DFT results

| crystal | symmetry | system | method | remark | result |
|---|---|---|---|---|---|
| BiTi₃Te | P2₁/m | (0 0 1) slab | DFT-r2SCAN | - | r2SCAN-calculated adsorption energy E_ads for COOH -1.50 eV; r2SCAN-calculated adsorption energy E_ads for HCOO -3.21 eV; r²SCAN relative adsorption energy ΔΔE_ads(COOH − HCOO) 1.716 eV |
| Nb₂TiBi₂PbSrO₁₂ | I4mm | - | DD-r2SCANH with spin-orbit coupling | - | minimum direct energy gap less the fundamental gap with the dielectric-dependent hybrid DD-r²SCANH 0.78 eV |
| Be₃Ta₂ | Cmcm | (1 0 0) slab | DFT-r2SCAN | - | work function 4.16 eV |
| AlGa₃Ti₅ | P6₃/mcm | - | DFT-r2SCAN | - | cell volume per atom 15.9 Å^3/atom |
| GaNi₂Sc | Fm3̄m | - | DFT-r2SCAN | - | magnetic moment per atom 0.00 μ_B/atom |
| L10 VIr | P4/mmm | - | DFT-r2SCAN | - | formation enthalpy -0.57 eV/atom |
| MoCrO₄ | Cmmm | (0 1 0) slab | DFT-r2SCAN | - | E_surf 0.97 J m⁻² |
| melilite-type CoBa₂Si₂O₇ | - | - | r2SCANh | - | magnetic moment per atom 0.00 μ_B/atom |
| Ni₂Co₃Y | P6/mmm | (112̄1) slab | DFT-r2SCAN | - | work function 4.02 eV |
| CuSc₃O | Pm3̄m | - | r2SCAN+rVV10 | - | bulk elastic modulus 114 GPa |
| CrFeY₂O₆ | P2₁/c | point defect V_O (q = 0), O-rich | DFT-r2SCAN | - | E_form 5.29 eV |
| GaZnCuSe₃ | Cm | - | r2SCAN+rVV10 | - | formation enthalpy -0.64 eV/atom |
| cubic VSrO₃ | - | (0 0 1) slab | DFT-r2SCAN | on the SrO side of (001), next to O and Sr | r2SCAN H₂(g) dissociative chemisorption barrier 0.205 eV; energy barrier for H₂ dissociation from the molecularly adsorbed state (r²SCAN) 0.31 eV; transition-state energy E_TS for dissociative adsorption of H₂ (r²SCAN) 0.21 eV; r2SCAN final-state (FS) energy of H₂ split into neighbouring adsorbates 0.18 eV |
| Mn3Cu | C2/m | - | DFT-r2SCAN | - | formation enthalpy -0.03 eV/atom |
| YbMg2Bi2 | P-3m1 | (11-21) surface | PET-MAD, on structures that it relaxed and DFT didn't | on (11−21), next to Bi, Mg and Yb | E_a(H₂(g) dissociative adsorption, MLIP//MLIP) 0.298 eV; transition-state energy E_TS for dissociative adsorption of H₂ (ML force field for both relaxation and energies) 0.30 eV; dissociative adsorption energy of H₂ with fragments on neighboring sites, relaxed and evaluated with a machine-learned potential -0.83 eV |
| Ta₁₆PbSr₇O₄₈ | Cm | - | r2SCANh | - | formation enthalpy -3.24 eV/atom |
| Fe₆₄VSi₆₃ | Pm3̄m | - | DFT-r2SCAN | - | formation enthalpy -0.27 eV/atom |
| Sc₃BiO₆ | R3̄ | - | DFT-r2SCAN | - | G-modulus 61 GPa; Young's modulus of elasticity 162 GPa |
| Bi₂LuO₄Br | P4/mmm | - | DFT-HSE06 | - | calculated E_g^dir 2.83 eV; calculated SOC-corrected band gap 2.15 eV |
| RhZr₃₆Ge₁₇N₁₈ | P6̄m2 | - | DFT-r2SCAN | - | magnetic moment per atom 0.00 μ_B/atom |
| Sn₄SbTe₇ | P3̄m1 | - | vdW-DF3-opt2 | - | ρ_calc 6.44 g/cc; formation energy ΔE_cp relative to the most competing phases 26 meV atom⁻¹; density of states at the Fermi level 0.47 per eV per atom |
| Lu₂BaO₄ | Cmcm | point defect V_Lu (q = 0) | DFT-r2SCAN | - | change in net spin moment caused by a single vacancy 1 μB |
| AgCu₂La₂ | Cmmm | - | DFT-r2SCAN | - | bulk elastic modulus 58 GPa |
| PtLaI | P3̄m1 | no spin | DFT-r2SCAN | - | calculated bandgap energy 1.30 eV |